{"formula": "LaAuZn2", "sg": "Cmcm", "xc": "MACE-MPA-0 (machine-learned potential)", "formation energy from the elements [eV per atom]": -0.55}
{"formula": "AlNi₃", "sg": "Pmmn", "case": "(001) surface plane, slab thickness = 4.3 Å", "xc": "DFT-LDA", "electronic density of states near the Fermi level (within about 0.2 eV) [states/eV per atom]": 1.379}